When the point defect Ge_i in orthorhombic BaGeO3 is calculated with hybrid DFT (HSE06), the trap level Et − Ev (4+/2+) is 1.90 eV, the trap depth Ec − Et (4+/2+) is 3.58 eV, the trap level Et − Ev (2+/2-) is 4.16 eV and the trap depth Ec − Et (2+/2-) is 1.33 eV.